Computed values

[optB88-vdW//rev-vdW-DF2] the reaction Ir(cod)(Cp)* + H* → Ir(cod)* + CpH* on Ir(211), cod: 1,5-cyclooctadiene (remark: the same calculation in rev-vdW-DF2 missed its lab check; an adsorbate's ring lies on the surface, and has nearly left its metal; the saddle is only one stage's, and another may be higher; the barrier may be far too high, as the path may not begin at the reactant's lowest pose; DFT didn't follow the whole path): activation barrier from the separately adsorbed reactants = 2.72 eV
[HSE06 hybrid DFT] beta-SiC, N–vacancy complex (N_C–V_Si), 3C structure, net charge -1, electron spin 1, approximate point group C3v (remark: such values missed their lab check; not corrected for spin contamination): zero-field splitting D (spin-spin part only) = 1963 MHz, size of the zero-field splitting E (spin-spin part only) = 0.00 MHz
[DFT (PBEsol)] Ti₃₆Al₂₄O₄₀ (amorphous), quenched from the melt (remark: its elements have begun to separate, so it may depend on the cell's size; not fully relaxed; a learned potential made the glass): density of states at the Fermi level = 0.50 states/(eV atom)
[rev-vdW-DF2//r2SCAN+rVV10] amorphous SiO₂ with 4.1 × 10¹⁴ F atoms/cm², etch step (*O)2SiF2 + ClF3(g) → (*O)SiF3 + *OClF2 (ClF3 breaking the Si-O back bond), site: Si, initial bonds: F 1.56 Å, F 1.58 Å, O 1.60 Å, O 1.61 Å, bond broken: 1.61 Å, cell area: 1.45 nm² (remark: not checked against measurements; one patch of a glass that a learned potential made; one site of one small amorphous model; the surface is metastable, as it has a lower form): adsorption energy before reaction (negative if bound) = -0.43 eV, reaction energy (from the separated reactants to the product) = -0.18 eV
[ωB97X-D3(BJ)] the gas-phase addition MoOCl4 + HBr → Mo(OH)BrCl4: H-Br distance (broken bond, in the product) = 2.53 Å, H-Br Mayer bond order (broken bond, in the product) = 0.03, Mo-Br distance (new bond in the product) = 2.52 Å, Mo-Br Mayer bond order (new bond in the product) = 1.04, H-O distance (new bond in the product) = 0.97 Å, H-O Mayer bond order (new bond in the product) = 0.91
[r2SCAN+rVV10//rev-vdW-DF2] reaction Rh(C2H4)2(acac)* → Rh(C2H4)2* + acac* on Rh(111) precovered with 10.2 O per nm², 1.57 nm² cell, acac: acetylacetonate (remark: the same calculation in rev-vdW-DF2 missed its lab check on clean surfaces' barriers; the energy of spin polarization is rev-vdW-DF2's; the slab's lower magnetic state isn't used): energy of the transition state relative to the gas-phase reactant = 0.07 eV
[HSE06 hybrid DFT] hafnium zirconium oxide HfZrO₄ [Pc, no. 7], Ga–Ti complex (Ga_Hf–Ti_Hf), polar orthorhombic phase, Hf and Zr in alternate (001) planes, charge 0, spin 1/2, about C1 symmetry, nucleus: Zr with 7 O at 2.03 to 2.25 Å, 2.18 Å from the atom with the most spin (remark: hardly checked against measurements for such a metal; a lower, rearranged state exists; the isotropic part lacks core polarization): axial ⁹¹Zr hyperfine coupling b (A∥ = a + 2b) = -0.35 MHz
[r2SCAN meta-GGA] GaAs [F-43m], interstitial H at the Ga core of the perfect 60° dislocation, Burgers vector 1/2⟨110⟩, line along ⟨110⟩, glide plane (111), core structure: glide set, with a 5/7 ring and a single period, one defect per 16.0 Å of line (remark: this method missed its lab check in Si; includes the potential of a charged line, which depends on the cell): binding energy to the dislocation (positive if they attract, Fermi level at mid-gap, charge -1 at the core and +1 in the bulk) = 1.29 eV, binding energy to the dislocation (positive if they attract, charge +1) = 0.63 eV, binding energy to the dislocation (positive if they attract, charge -1) = 1.74 eV
[PBEsol + Boltzmann transport] intermetallic Lu₂Ni₂In [Cmmm, no. 65], in the setting with a < b (remark: the same calculation in r2SCAN missed its lab check): electron mean free path at 295 K, as ρλ over the phonon-limited resistivity (along a) = 9.49 nm, electron mean free path at 295 K, as ρλ over the phonon-limited resistivity (along b) = 8.58 nm, electron mean free path at 295 K, as ρλ over the phonon-limited resistivity (along c) = 9.04 nm, current-weighted electron mean free path at 295 K (along a) = 10.3 nm, current-weighted electron mean free path at 295 K (along b) = 9.06 nm, current-weighted electron mean free path at 295 K (along c) = 9.81 nm
[r2SCAN meta-GGA] intermetallic ScAl [Pm-3m, no. 221], Co incorporated on the Sc sublattice, chemical potentials bounded by the elemental phases or spontaneous vacancy formation, competing compounds not considered (remark: not checked against measurements; may not be converged with the cell's size): solution energy (Sc-rich, Co from bulk Co) = 0.98 eV, solution energy (Al-rich, Co from bulk Co) = -0.01 eV
[RPBE on r2SCAN geometries] rhodium silicide RhSi [Pnma, no. 62], Sc incorporated on the Si sublattice (remark: not checked against measurements): solution energy (against bulk Sc and bulk Si) = 0.88 eV
[TASK] gallium on the arsenic site near the HfO₂/GaAs(110) interface, 3.1 Å into the GaAs from interface 1, the upper (110) face of GaAs against HfO₂, site bonded to 4 Ga (remark: one site in one model; shallow levels aren't counted): stable charge with the Fermi level at the VBM of GaAs = 0.00 e, stable charge with the Fermi level at the CBM of GaAs = -2 e
[optB88-vdW//rev-vdW-DF2] SiF₃N(CH₃)₂ on Si-terminated ZrSi₂(021) (cell axes c < a < b) (remark: the same calculation in rev-vdW-DF2 missed its lab check on binding energies): harmonic free energy of adsorption at 10 Pa (200 °C) = 0.65 eV, harmonic free energy of adsorption at 10 Pa (300 °C) = 0.90 eV, harmonic free energy of adsorption at 10 Pa (400 °C) = 1.15 eV
[PBE0-D3(BJ)/SMD//B3LYP-D4] Si–N bond cleavage in the silicon nitride cluster model Si(OH)₂F-NHSiH₃ by HF with HCl in aqueous solution, with 3 extra water molecules treated explicitly, 1 mol L⁻¹ preassembled etchant, via an associative pathway (remark: this method missed its lab check; ωB97M-V's Si-N barriers are far below those from measured etch rates): Gibbs energy barrier at 25 °C (largest rise from the reactants or any minimum reached first) = 33.0 kJ/mol, log10 of the Eyring rate per bond in s⁻¹ (25 °C, 1 mol/L of preassociated etchant) = 7.0
[ωB97X-D3(BJ)] encounter complex of InF₃ and CH₃CH(CH₃)OH in the gas-phase protolysis yielding In(CH₃CH(CH₃)O)F₂ and HF, spin singlet: entropy at 298 K and 1 bar relative to the separated reactants = -155.9 J/(mol K), total Hirshfeld charge on the first reactant's atoms = -0.30 e
[PBEsol on r2SCAN+rVV10 geometries] antipolar o-HfO₂ (010) film (Pbca, freestanding, 6 cation layers thick), Miller indices refer to a 10.0 × 5.2 × 5.0 Å cell, 2 O per 50 Å² cell on each surface replaced by 2 F each (remark: not checked against measurements; the bare film is only metastable): energy change from the bare film (per O replaced by 2 F, taking up HF and giving off H2O, negative if favorable) = -2.799 eV
[transition-state theory on RPBE//r2SCAN+rVV10] adsorbate-free Si(001)-2×1 with SB steps in the rebonded configuration, reaction NH3(g) → NH2* + H* (dissociative adsorption) at the two atoms of the upper terrace's last dimer (bare Si and bare Si), cell cross-section 4.73 nm² parallel to the surface (remark: r2SCAN+rVV10 missed its lab check on barriers; the steps were kept buckled, though a level form with spins is lower in some methods): log10 of the rate of crossing the barrier in s⁻¹ (from the gas at 1 Torr, per free site, 600 °C) = 2.7, log10 of the rate of crossing the barrier in s⁻¹ (from the gas at 1 Torr, per free site, 800 °C) = 2.7, log10 of the rate of crossing the barrier in s⁻¹ (from the gas at 1 Torr, per free site, 1000 °C) = 2.7, log10 of the rate constant of crossing the barrier in s⁻¹ (from the adsorbed state, 400 °C) = 6.1, log10 of the rate constant of crossing the barrier in s⁻¹ (from the adsorbed state, 600 °C) = 7.6, log10 of the rate constant of crossing the barrier in s⁻¹ (from the adsorbed state, 800 °C) = 8.6
[r2SCAN on r2SCAN+rVV10 geometries] hydroxylated wurtzite ZnO(0001) (5.6 bridging OH/nm²), reacted SiH3(NiPr2) (split into C6H16NSi (on O) and H (on Zn)), θ = 0.92 nm⁻² (remark: the slab has an unscreened polarization field; other products may be lower): shift of the vacuum level by the adsorbate (relative to the adsorbate-free surface) = 0.73 eV
[collision-limit rate theory on PW6B95-D3(BJ)//ωB97X-D3(BJ)] gas-phase proton-transfer reaction RuClF(CO)₃ + HF → RuF₂(CO)₃ + HCl (remark: the same calculation in ωB97M-V missed its lab check on rates; no saddle was found, and the real rate may be far lower): log10 of an upper bound on the rate constant in cm³ molecule⁻¹ s⁻¹ (100 °C, high-pressure limit) = -17.1, log10 of an upper bound on the rate constant in cm³ molecule⁻¹ s⁻¹ (200 °C, high-pressure limit) = -15.4, log10 of an upper bound on the rate constant in cm³ molecule⁻¹ s⁻¹ (300 °C, high-pressure limit) = -14.3, log10 of an upper bound on the rate constant in cm³ molecule⁻¹ s⁻¹ (400 °C, high-pressure limit) = -13.6
[r2SCAN + Kubo-Greenwood on PBEsol geometries] W [Im-3m, no. 229], randomly distributed substitutional Zn on W sites, concentration of 3.0 per 100 host sites, no thermal vibrations, isotropic average (remark: spin-orbit coupling, which is left out, would probably raise it): residual resistivity = 25.8 μΩ cm, residual resistivity per defect concentration = 8.6 μΩ cm per % of sites
[r2SCAN meta-GGA] Mo [Im-3m, no. 229], ordered alloy with phosphorus at a site fraction x = 1/16 on the molybdenum sublattice, charge-neutral Mo₁₅P cell with Pm-3m symmetry: mean lattice constant a (of the host's cell) = 3.133 Å
[HSE06 hybrid DFT] nitrogen substituting for oxygen near the interface of amorphous Al₂O₃ on amorphous In₃GaZn₂O₈, z = 0.1 Å into a-In₃GaZn₂O₈ (z = 0 at interface 1), bonding neighbors: 1 Al, 1 Ga, 1 In (remark: one site in one model; a metastable level; the glass itself may hold the carrier; this method missed its lab check): transition level above valence band of amorphous In3GaZn2O8 (0/-1) = 1.62 eV, transition level below conduction band of amorphous In3GaZn2O8 (0/-1) = 0.64 eV, transition level above valence band of amorphous Al2O3 (0/-1) = 1.45 eV, transition level below conduction band of amorphous Al2O3 (0/-1) = 3.99 eV
[LAK on r2SCAN geometries] amorphous GaZnO_x (Ga/Zn = 5/1), O atom (bonded to 2 Ga and 1 Zn; 3.73 Å from the defect) at interstitial H (charge +1; as a hydroxyl; nearest metals Ga at 2.4 Å, Zn at 2.6 Å, Ga at 2.6 Å, Zn at 3.1 Å and Ga at 3.1 Å) (remark: such values missed their lab check; a learned potential made the glass; includes a lasting rearrangement of the glass): quadrupole coupling C_Q of ¹⁷O = 5.69 MHz
[DLPNO-CCSD(T)/CBS//B3LYP-D4 plus ωB97M-V/SMD solvation] Si-Ge bond breaking by HF(aq) in SiGe modeled as a SiH₂(GeH₃)-GeH₃ cluster, no additional explicit waters, 1 M etchant, direct pathway without adduct formation (remark: this method missed its lab check): Gibbs energy of the reactant complex relative to the separated reactants (25 °C) = 22.0 kJ/mol, Gibbs energy of the transition state relative to the separated reactants (Si-F forms, Si-Ge breaks and H transfer, 25 °C) = 202.6 kJ/mol, Gibbs energy of the product complex relative to the separated reactants (25 °C) = -64.9 kJ/mol
[r2SCAN meta-GGA] amorphous In-Ga-Zn-O (In:Ga:Zn = 1:2:1), O atom (neighbours Ga at 1.82 Å (which has 4 O), Ga at 1.87 Å (4 O), In at 2.27 Å (6 O); 2.66 Å from the defect) at an O vacancy (charge +2; the missing O was bonded to 2 Ga and 1 Zn; nearest metals Ga at 2.5 Å, Zn at 2.7 Å, Ga at 2.7 Å, Ga at 2.9 Å and Ga at 3.1 Å) (remark: such values missed their lab check; a learned potential made the glass): quadrupole coupling C_Q of ¹⁷O = 5.14 MHz, field-gradient asymmetry η = 0.51
[transition-state theory on r2SCAN+rVV10] Ru monomer on monolayer MoSe₂ (remark: this method missed its lab check on barriers; the prefactor is assumed, and may be tenfold off): rate per path of hopping in the easiest direction (25 °C) = 0.00034 s⁻¹, rate per path of hopping in the easiest direction (100 °C) = 0.79 s⁻¹, rate per path of hopping in the easiest direction (250 °C) = 5900 s⁻¹, rate per path of hopping in the easiest direction (400 °C) = 880000 s⁻¹
[rev-vdW-DF2] decomposition of adsorbed CCC to adsorbed C2 and adsorbed atomic carbon on Al/Ru-terminated RuAl(110) (remark: not checked against measurements): reaction energy (each species adsorbed separately) = -0.30 eV
[ωB97M-V//ωB97X-D3(BJ)] gas-phase dissociative electron attachment e⁻ + YCp2Br → YCpBr + Cp⁻ (remark: not checked against measurements): thermochemical threshold energy at 0 K = 2.82 eV
[r2SCAN+rVV10] near-interface Si dangling bond backed by three C, SiO₂ on 4H-SiC(11-20), 0.8 Å into the 4H-SiC from interface 1, total charge 0, reaction: Si-H + H2O → Si-OH + H2 (remark: one path at one site in one model; the reactants have a lower arrangement; not checked against measurements): energy of the initial state relative to the neutral passivated site alone and H2O in the gas = -0.45 eV
[one-shot HSE06 on r2SCAN+rVV10 orbitals and geometries] a free-standing (001) film of 6 cation layers cut from monoclinic (P21/c) HfO2, 2×1 cell, bare, doped with 1 La for Hf and 1 F for O per 53 Å² cell, dopants in the outermost cation layer (remark: not checked against measurements): solution energy (taking up hexagonal La2O3 and HF and giving off monoclinic HfO2 and H2O) = -2.844 eV per La
[DFT (PBEsol)] sphalerite-structure GaN:(Mg,Ge) with 12.5 at.% Mg and 12.5 at.% Ge relative to all cations, 0 GPa, Ga₃₆Mg₆Ge₆N₄₈ quasirandom supercell, single configuration (remark: not checked against measurements): energy relative to the wurtzite phase = -11.2 meV per formula unit
[HSE06 hybrid DFT] interstitial hydrogen near the interface of a HfO₂ layer on In-terminated InP(001), 4.3 Å into the amorphous HfO2 from interface 1, the upper cation-terminated (001) face of InP against HfO2, bonded to 1 O at charge +1, bonded to 3 Hf at charge -1 (remark: one site in one model; one charge is only metastable; includes a wider rearrangement of the stack; its depth differs with its charge; this method missed its lab check; includes rebonding): mass-weighted displacement ΔQ between the charge states (+1/-1) = 19.4 amu^½ Å